Simulation summary

SiC (P63mc), Ta on Si's site at the Si core of the basal 90° Shockley partial, 4H polytype, Burgers vector 1/3⟨1-100⟩, line along ⟨11-20⟩, glide plane (0001), core structure: glide set, with the double-period reconstruction, one defect per 12.3 Å of line by r²SCAN (remark: this method missed its lab check in Si) => defect–dislocation binding energy at E$_{F}$ = E$_{V}$ + 0.48 eV, positive for attraction 0.98 eV, defect–dislocation binding energy at E$_{F}$ = E$_{V}$ + 2.4 eV, positive for attraction 1.55 eV
Si (elemental silicon) (Fd$\bar{3}$m, no. 227), interstitial Al at the perfect 60° dislocation, Burgers vector 1/2⟨110⟩, line along ⟨110⟩, glide plane (111), core structure: glide set, with a 5/7 ring and its core atoms paired along the line, one defect per 15.4 Å of line by HSE06 on r²SCAN geometries (remark: the same calculation in r2SCAN missed its lab check) => defect–dislocation binding energy for q = +1, positive for attraction 1.53 eV